Computed values

Compound & Symmetry & Method & Harmonic mean of the directional hole effective masses [m_e] \\
\hline
monoclinic CsKAcBiTe$_4$ & P2/m & SCAN & 0.559 \\